Calculated properties

Crystal, Space group, Functional, Result
triclinic ordered K3.5Na0.5ZnO3, P-1, r2SCAN, average atomic basin volume of potassium from Bader analysis 20.2 Å3; average atomic basin volume of sodium from Bader analysis 9.2 Å3; average atomic basin volume of zinc from Bader analysis 14.6 Å3; average atomic basin volume of oxygen from Bader analysis 19.6 Å3
orthorhombic F7Pb2Rb, Cmmm, r2SCAN, L* value 29; redness (a*) 40; color parameter b* 15; chroma C* 43
rhombohedral Fe2Ge3, R-3c, r2SCAN, ω_p 1.83 eV; RMS Fermi velocity 1.55 ×10⁵ m/s; bulk resistivity × electron mean free path 30.5 ×10⁻¹⁶ Ω m²; minimum plasma energy ħω_p 1.50 eV; maximum plasma frequency 1.98 eV; ρλ along the most favorable axis 23.7 ×10⁻¹⁶ Ω m²
monoclinic MnNa2Se4Y, P2/m, r2SCAN, Mn magnetic moment 4.06 μB
tetragonal Co2Ga3V, P4/mmm, r2SCAN, worst-axis ρ_0λ 33.5 ×10⁻¹⁶ Ω m²
rhombohedral Ra3Se8V2, R-3m, r²SCAN+rVV10, V_zz at the V nucleus -1.76 ×10²¹ V/m²; EFG asymmetry parameter η at the V site 0.00; absolute value of eQV_zz/h at the vanadium nucleus 2.21 MHz; highest ν_NQR(V) 0.473 MHz
hexagonal EuMnOS, P6_3mc, r2SCAN, net magnetization 0.0 μB per atom
orthorhombic Al4Ca3CoO10, Pca2_1, r²SCAN+U shifted to the HSE06 gap, refractive index extrapolated to infinite wavelength 1.70; high-frequency relative permittivity 2.89; refractive index at a wavelength of 589 nm 1.72; optical anisotropy Δn in the long-wavelength limit 0.009; Δn(589 nm) 0.009; V_d 46